Simulation summary

| Crystal | Symmetry | Functional | Calculated density [g/cm³] | Cohesive energy of the solid [eV atom⁻¹] |
|---|---|---|---|---|
| ZnPt(CN)₃ | P2₁/m, #11 | DFT (r2SCAN) | 4.12 | 5.28 |
| MgMn₂MoO₆ | R3, #146 | DFT (r2SCAN) | 4.99 | 5.32 |